Computed values

HSE06 run on Si occupying one C site near the interface between (1-100)-oriented 4H-SiC and its SiO2 overlayer, 1.0 Å into the 4H-SiC from interface 2, at a site bonded to 4 Si (remark: one site in one model; one charge is only metastable; its rebonding leaves an atom further out short of a bond; this method missed its lab check) finished: thermodynamic transition level ε(+2/+1) relative to the 4H-SiC valence band maximum = -0.02 eV, +2/+1 transition level below the CBM of 4H-SiC = 3.15 eV, thermodynamic charge-state transition energy (+2/+1) measured from the valence band top of amorphous SiO2 = 2.48 eV, EC − Et (+2/+1, a-SiO2) = 4.99 eV
HISS run on interstitial C near the interface of Al2O3 on 4H-SiC(0001), 3.1 Å into the amorphous Al2O3 from interface 1, the Si face, (0001), of 4H-SiC against Al2O3, bonded to 1 Al + 2 O at charge +2, bonded to 4 Al at charge -4 (remark: one site in one model; a metastable level in HSE06; includes a wider rearrangement of the stack; the defect moves or rebonds away from this site; its depth differs with its charge; the same calculation in HSE06 missed its lab check) finished: thermodynamic transition level ε(-2/-3) relative to the 4H-SiC valence band maximum = 1.54 eV